Simulation summary

Formula	Symmetry	Theory	Remark	Formation energy [eV per atom]
La<sub>2</sub>MnGa<sub>6</sub>	Fm-3m	PW91	-	-0.55
IrSbTe	Pca2<sub>1</sub>	r2SCAN	doubtful: it includes the strain energy of another functional's geometry	-0.50
In<sub>6</sub>WO<sub>12</sub>	R-3	r2SCAN	doubtful: it includes the strain energy of another functional's geometry	-1.96
Ga<sub>3</sub>Al<sub>2</sub>AsSb<sub>4</sub>	Cm	PET-OMat-S (machine-learned potential)	-	-0.18